Simulation summary

Calculations on Si: the Si(001) surface with 2 B and 4 H added, structure 40bba9 with PBEsol yield an E − E_start of -0.39 eV.